DFT results

We ran r2SCAN on r2SCAN+rVV10 geometries on a free-standing (10-10) film of 6 cation layers cut from wurtzite (P63mc) GaN (2×1 cell, bare, doped with 1 In for Ga per 33 Å² cell, dopants in the middle layers) (remark: not checked against measurements) and found that its solution energy (taking up wurtzite InN and giving off wurtzite GaN) is 0.381 eV per In and its magnitude of the change on doping in the vacuum-level step is 0.10 eV.

We ran r2SCAN+rVV10 on a vacuum-separated ZrO2 (101) slab containing 6 cation planes and constructed from the tetragonal structure (space group P42/nmc) (3.6 × 3.6 × 5.2 Å cell setting, adsorbate-free, 2 Zr-site In dopant(s) and 1 vacant O site(s) per 45 Å² cell, dopants at mid-thickness) (remark: not checked against measurements; the doped film is only metastable; includes a rearrangement of a face) and found that its solution energy (taking up bixbyite In2O3 and giving off monoclinic ZrO2) is 0.716 eV per In and its magnitude of the change on doping in the vacuum-level step is 0.32 eV.